Crystal & Symmetry & Case & Functional & Remark & Result \\
\hline
ZnBe2S3 & Fdd2 & at 600 K & r2SCAN meta-GGA & - & phonon thermal conductivity (κ$_{ph}$) 8.5 W/m-K; monoisotopic lattice thermal conductivity 8.6 W/m-K; κ$_{L}$ at 100 nm grain size 3.9 W/m-K; phonon thermal diffusivity D$_{ph}$ 3.5 mm²/s; isochoric heat capacity Cv 2.43 MJ/(m³ K); heat-capacity-weighted anharmonic linewidth-to-frequency ratio in percent 1.5 \\
chalcopyrite InAlAs2 & I-42d & - & r2SCAN meta-GGA & - & average total dielectric constant (electronic + ionic) 12.2; mean polar optical phonon energy 33 meV; average phonon energy ⟨ħω⟩ 24 meV \\
InSbTe$_{3}$ & No. 160 & - & r²SCAN+rVV10 & - & In phonon band center 95 cm^-1; Sb phonon band center 92 cm^-1; Te phonon band center 91 cm^-1 \\
TlV$_{3}$O$_{8}$ & No. 11 & - & r2SCAN meta-GGA & - & highest polar longitudinal optical phonon frequency 1059 cm^-1 \\
SrSnTe$_{2}$ & No. 166 & - & r²SCAN+rVV10 & - & mean onsite force constant of the strontium atoms 63 N/m; mean onsite force constant of the tin atoms 39 N/m; mean onsite force constant of the tellurium atoms 58 N/m \\
Mn$_{2}$VSe$_{4}$ & No. 12 & evaluated at temperature T = 300 K & r2SCAN meta-GGA & - & median free path ℓ of the phonons that carry heat 13 nm; median group velocity v$_{g}$ of the heat carriers 2.1 km/s; τ$_{median}$ of heat-conducting phonons 5.8 ps \\
BaZnPF & No. 129 & evaluated at temperature T = 300 K & r2SCAN meta-GGA & - & κ$_{lat}$ (a axis) 5.3 W/m-K; lattice thermal conductivity along [010] 5.3 W/m-K; c-axis lattice thermal conductivity 3.8 W/m-K \\
cesium uranate (Cs$_{2}$UO$_{4}$) & No. 139 & evaluated at temperature T = 600 K & r2SCAN meta-GGA & - & median heat-carrier speed in the most thermally conductive direction 1.8 km/s; κ-weighted median phonon lifetime for transport along the most conductive direction 2.8 ps \\
BaY$_{2}$Ge$_{3}$O$_{10}$ & No. 11 & evaluated at temperature T = 300 K & r2SCAN meta-GGA & - & median free path ℓ of the phonons that carry heat 25 nm; median group velocity v$_{g}$ of the heat carriers 2.4 km/s; τ$_{median}$ of heat-conducting phonons 10 ps \\
MgTa$_{3}$Ru$_{4}$ & No. 139 & - & r2SCAN meta-GGA & - & electron-phonon resistivity at 300 K 47.0 micro-ohm cm \\
AgVO(AsO$_{4}$) & No. 15 & - & r²SCAN+U & has imaginary modes & lowest phonon frequency ω$_{min}$ (imaginary shown as negative) -344 cm^-1; highest lattice vibrational frequency 898 cm^-1 \\
VMoO5 & Cm & - & r²SCAN+U and HSE06 & signs depend on the cell's orientation & piezoelectric stress coefficient e$_{11}$ 1.18 C m⁻²; piezoelectric stress coefficient e$_{12}$ 0.67 C m⁻²; piezoelectric stress coefficient e$_{13}$ 1.23 C m⁻²; piezoelectric stress coefficient e$_{15}$ -0.92 C m⁻²; piezoelectric stress coefficient e$_{24}$ 0.08 C m⁻²; piezoelectric stress coefficient e$_{26}$ 1.44 C m⁻² \\
Rb$_{2}$PtTe$_{2}$ & No. 71 & - & r²SCAN and r²SCAN+rVV10 & - & highest polar longitudinal optical phonon frequency 185 cm^-1 \\
SrSi$_{6}$ & No. 63 & - & r2SCAN meta-GGA & - & plasma energy ħω_p along a 7.4 eV; plasma frequency along the b axis 2.2 eV; c-axis plasma frequency 2.4 eV \\
Li2Co(SO4)2 & P21/c & - & r²SCAN+U and HSE06 & - & electronic contribution to the dielectric constant 2.49; ionic dielectric constant ε$_{ion}$ 3.31; refraction index 1.58; n$_{max}$ − n$_{min}$ 0.013; normal-incidence reflectance below the band gap 0.050; electronic dipole polarizability 11.9 Å³ per formula unit \\
CaRuF6 & P312 & - & r2SCAN meta-GGA & - & mean onsite force constant of the calcium atoms 134 N/m; mean onsite force constant of the ruthenium atoms 720 N/m; mean onsite force constant of the fluorine atoms 130 N/m \\